Calculated properties

When Mg-doped monoclinic HfO2 (P21/c) with Mg on 6.25% of cation sites and charge-compensating vacancies on 3.12% of O sites (on a (111) polar-phase template at -2% epitaxial strain, in its own energetically favored orientation, one Hf30Mg2O62 quasirandom configuration) is calculated with r2SCAN+rVV10 (remark: the monoclinic phase is strongly distorted), the average Bader charge of Mg is 1.77 e, the average Bader charge of Hf is 2.72 e and the average Bader charge of O is -1.37 e. When polar orthorhombic Hf0.5Zr0.5O2 (space group 29) with cation-site Mg at 3.12% and compensating O vacancies on 1.56% of the O sublattice (on a (001) polar-phase template at +3% epitaxial strain, in its own energetically favored orientation, one Zr16Hf15MgO63 quasirandom configuration) is calculated with r2SCAN+rVV10, the average Bader charge of Mg is 1.77 e, the average Bader charge of Hf is 2.73 e, the average Bader charge of Zr is 2.69 e and the average Bader charge of O is -1.36 e.